| Crystal | Space group | Method | Result |
|---|---|---|---|
| TiV6Ga | Amm2 | DFT-r2SCAN | first-neighbor distance r(V–V) 2.53 Å; Ti–V nearest-neighbor distance 2.60 Å; V–Ga nearest-neighbor distance 2.64 Å |
| Br4 Co1 Cs1 K1 | #11 | r2SCAN+U+rVV10 | Co–Br nearest-neighbor distance 2.39 Å; K–Br nearest-neighbor distance 3.27 Å; Cs–Br nearest-neighbor distance 3.53 Å |
| Al1 Mo2 V2 | #12 | DFT-r2SCAN | V–Mo nearest-neighbor distance 2.62 Å; first-neighbor distance r(Al–Al) 2.64 Å |
| As1 Ce1 Na1 O5 | #15 | DFT-r2SCAN | As–O nearest-neighbor distance 1.69 Å; Ce–O nearest-neighbor distance 2.11 Å; Na–O nearest-neighbor distance 2.32 Å |
| Ba3 S2 Se1 | #15 | r2SCAN+rVV10 | Ba–S nearest-neighbor distance 3.17 Å; Ba–Se nearest-neighbor distance 3.25 Å |
| Cu1 F6 Fr1 In1 | #74 | DFT-r2SCAN | Cu–F nearest-neighbor distance 1.88 Å; In–F nearest-neighbor distance 2.06 Å; Fr–F nearest-neighbor distance 3.23 Å |
| Co3 Fe1 | #2 | DFT-r2SCAN | Fe–Co nearest-neighbor distance 2.42 Å; first-neighbor distance r(Co–Co) 2.43 Å |
| Br6 Cs2 K1 Ni1 | #164 | r2SCAN+U+rVV10 | Ni–Br nearest-neighbor distance 2.54 Å; K–Br nearest-neighbor distance 3.17 Å; Cs–Br nearest-neighbor distance 3.64 Å |
| Ag3 Bi1 O3 | #80 | DFT-r2SCAN | Bi–O nearest-neighbor distance 2.06 Å; Ag–O nearest-neighbor distance 2.13 Å |
| AgIn(SeO3)2 | Pnma | DFT-r2SCAN | Se–O nearest-neighbor distance 1.70 Å; In–O nearest-neighbor distance 2.13 Å; Ag–O nearest-neighbor distance 2.54 Å |
| Mg1 N4 Sc1 Ta2 | #10 | DFT-r2SCAN | Ta–N nearest-neighbor distance 2.17 Å; Mg–N nearest-neighbor distance 2.19 Å; Sc–N nearest-neighbor distance 2.22 Å |
| C2H8Br2CdN4S2 | #62 | r2SCAN+rVV10 | N–H nearest-neighbor distance 1.01 Å; C–N nearest-neighbor distance 1.32 Å; C–S nearest-neighbor distance 1.72 Å; H–Br nearest-neighbor distance 2.36 Å; Cd–S nearest-neighbor distance 2.53 Å |